First-principles data

Formula; Space group; Case; Theory; Result
Ti4CrWGa4; P4/m; -; TM; "density of states within about 0.4 eV of the Fermi level 0.634 states/eV per atom; spin polarisation near the Fermi level -19.54 %; largest spin moment on one atom 2.782 μB; energy of mixing from Ti2CrGa2 and Ti2WGa2 in the P4/mbm structure -16.08 meV/atom"
Sn4Sr; C2/c, no. 15; lead at the tin position (PbSn) (11-fold site), 1 in every 24 substituted; LAK; density of states within about 0.4 eV of the Fermi level 0.436 states/eV per atom
YPt6B2; P-31m; C substituting for B, 1 in 6; PBEsol; density of states within about 0.4 eV of the Fermi level 0.308 states/eV per atom
Sr3CaIr2Rh6; R3m; -; r2SCAN; "density of states within about 0.4 eV of the Fermi level 0.953 states/eV per atom; energy of mixing from Ca2IrRh3 and Sr2IrRh3 in the R-3m structure 2.276 meV/atom"
Pd3Pt3GeSi2; P3, no. 143; -; HISS; density of states within about 0.4 eV of the Fermi level 0.144 states/eV per atom
GaIrFe; P-62m, no. 189; neutral iron vacancy defect (VFe), supercell of 27 atoms; PBEsol; "density of states within about 0.4 eV of the Fermi level 0.677 states/eV per atom; spin polarisation near the Fermi level -19.47 %; net spin moment of the cell 23.22 μB; largest spin moment on one atom 2.768 μB"
Ni4Fe5Mn; P4/mmm, no. 123; -; TASK; "density of states within about 0.4 eV of the Fermi level 0.578 states/eV per atom; spin polarisation near the Fermi level -57.77 %; largest spin moment on one atom 3.632 μB"
Co12W2NbTa; P3m1, no. 156; neutral cobalt vacancy defect (VCo) (next to 8 Co, 2 Nb, 1 Ta and 1 W), supercell of 48 atoms; PBEsol; "density of states within about 0.4 eV of the Fermi level 0.945 states/eV per atom; spin polarisation near the Fermi level -1.29 %; net spin moment of the cell 1.099 μB; largest spin moment on one atom 0.101 μB"
InCo2U2; P4/mbm, no. 127; zinc at the indium position (ZnIn), 25% Zn doping; r2SCAN; density of states within about 0.4 eV of the Fermi level 1.695 states/eV per atom
HgRh4La; F-43m, no. 216; -; revTPSS; density of states within about 0.4 eV of the Fermi level 1.245 states/eV per atom
In4BaSb2; C2/m, no. 12; neutral antimony self-interstitial (Sb_i), supercell of 28 atoms; HSE06; density of states within about 0.4 eV of the Fermi level 0.293 states/eV per atom
In3Au4Sb3Bi2; Cm, no. 8; -; PBEsol; density of states within about 0.4 eV of the Fermi level 0.372 states/eV per atom
Sn4Pd3Ag6Cu3; Cm, no. 8; -; HSE06; density of states within about 0.4 eV of the Fermi level 0.275 states/eV per atom
Sn2InCu2Ag3; Pm, no. 6; gold at the silver position (AuAg) (next to 2 Ag, 4 Cu, 2 In and 3 Sn), 1 in every 12 substituted; SG4; density of states within about 0.4 eV of the Fermi level 0.328 states/eV per atom
Ni6CoPt; Pmm2, no. 25; -; PBEsol; "density of states within about 0.4 eV of the Fermi level 1.465 states/eV per atom; spin polarisation near the Fermi level -65.71 %; largest spin moment on one atom 1.848 μB"
Cu4PtMg; F-43m, no. 216; neutral copper vacancy defect (VCu), supercell of 24 atoms; HSE06; density of states within about 0.4 eV of the Fermi level 0.267 states/eV per atom